compound  case  functional  remark  result
regular O atom near the a-Al$_{2}$O$_{3}$/a-InGa$_{3}$Zn$_{2}$O$_{8}$ interface  2.8 Å into the amorphous InGa3Zn2O8 from interface 2, total charge +1, reaction: O-H → H on another O, sought towards the channel's middle  r2SCAN + transition-state theory with a kT/h prefactor  one path at one site in one model; not checked against measurements  log10 of the zero-point-corrected forward rate per second (at 125 °C) 10.0; log10 of the zero-point-corrected forward rate per second (at 400 °C) 11.4
AsGaIn≡As• near Al$_{2}$O$_{3}$ on As-terminated In$_{0.5}$Ga$_{0.5}$As(001)  1.4 Å into the In0.5Ga0.5As from interface 2, the lower As-terminated (001) face of In0.5Ga0.5As against Al2O3, total charge 0, reaction: As-H → bare As + H on a nearby anion  HSE06 + transition-state theory with a kT/h prefactor  one path at one site in one model; not checked against measurements  log10 of the zero-point-corrected forward rate per second (at 125 °C) 5.8; log10 of the zero-point-corrected forward rate per second (at 400 °C) 9.0
•Si≡(Ge,O,Si) dangling bond near the interface of the HfO$_{2}$/SiO$_{2}$/Si$_{0.75}$Ge$_{0.25}$(001) stack with the Si$_{0.75}$Ge$_{0.25}$ strained to Si  0.6 Å into the Si0.75Ge0.25 from interface 1, the upper (001) face of Si0.75Ge0.25 against SiO2, total charge 0, reaction: Si• + H2 → Si-H + H  LC-ωPBE + transition-state theory with a kT/h prefactor  one path at one site in one model; the released atom ends up bonded, not free; the same calculation in HSE06 missed its lab check  log10 of the zero-point-corrected forward rate per second (at 125 °C) -0.3; log10 of the zero-point-corrected forward rate per second (at 400 °C) 5.3; log10 of the zero-point-corrected reverse rate per second (at 125 °C) 0.6; log10 of the zero-point-corrected reverse rate per second (at 400 °C) 5.9
•N=Si2 center near the interface of Si$_{3}$N$_{4}$ on Si(001)  0.5 Å into the amorphous Si3N4 from interface 2, total charge 0, reaction: N• + H2 → N-H + H  LC-ωPBE + transition-state theory with a kT/h prefactor  one path at one site in one model; the released atom ends up bonded, not free; a carrier stays in the bands, so the reacting atoms have another charge; not checked against measurements  log10 of the zero-point-corrected forward rate per second (at 125 °C) 9.5; log10 of the zero-point-corrected forward rate per second (at 400 °C) 11.1; log10 of the zero-point-corrected reverse rate per second (at 125 °C) -8.6; log10 of the zero-point-corrected reverse rate per second (at 400 °C) 0.4
regular O atom near the a-HfO$_{2}$/a-InGaZnO$_{4}$ interface  0.9 Å into the amorphous InGaZnO4 from interface 2, total charge +1, reaction: O-H → H on another O, sought towards the channel's middle  r2SCAN + transition-state theory with a kT/h prefactor  one path at one site in one model; not checked against measurements  log10 of the zero-point-corrected forward rate per second (at 125 °C) 2.1; log10 of the zero-point-corrected forward rate per second (at 400 °C) 6.7; log10 of the zero-point-corrected reverse rate per second (at 125 °C) 5.1; log10 of the zero-point-corrected reverse rate per second (at 400 °C) 8.5
near-interfacial V_O in an amorphous Al$_{2}$O$_{3}$/In$_{3}$GaZn$_{2}$O$_{8}$ bilayer, both layers amorphous  2.4 Å into the amorphous In3GaZn2O8 from interface 2, total charge +2, reaction: H in the O vacancy + H on a nearby anion → the vacancy + H2  r2SCAN + transition-state theory with a kT/h prefactor  one path at one site in one model; not checked against measurements  log10 of the zero-point-corrected forward rate per second (at 125 °C) 2.2; log10 of the zero-point-corrected forward rate per second (at 400 °C) 6.8; log10 of the zero-point-corrected reverse rate per second (at 125 °C) 8.3; log10 of the zero-point-corrected reverse rate per second (at 400 °C) 10.4
C dangling bond (backed by three Si, a C adatom on the hollow site) near the interface of SiO2 on the polar faces of 4H-SiC (model 4)  0.5 Å into the amorphous SiO2 from interface 1, the Si face, (0001), of 4H-SiC against SiO2, total charge 0, reaction: C• + H2 → C-H + H  HSE06 + transition-state theory with a kT/h prefactor  one path at one site in one model; the released atom ends up bonded, not free; this method missed its lab check  log10 of the zero-point-corrected forward rate per second (at 125 °C) 8.7; log10 of the zero-point-corrected forward rate per second (at 400 °C) 10.7; log10 of the zero-point-corrected reverse rate per second (at 125 °C) -18.5; log10 of the zero-point-corrected reverse rate per second (at 400 °C) -5.5
N vacancy close to the Si(001)/Si$_{2}$N$_{2}$O interface  0.2 Å into the Si from interface 1, total charge +1, reaction: the N vacancy + H2 → 2 H on its cations  r2SCAN + transition-state theory with a kT/h prefactor  one path at one site in one model; not checked against measurements  log10 of the zero-point-corrected forward rate per second (at 125 °C) 0.4; log10 of the zero-point-corrected forward rate per second (at 400 °C) 5.7; log10 of the zero-point-corrected reverse rate per second (at 125 °C) -17.0; log10 of the zero-point-corrected reverse rate per second (at 400 °C) -4.5